tetragonal MnFe<sub>2</sub>Ir [I4/mmm, #139] by DFT-r2SCAN => formation energy -0.2 eV per atom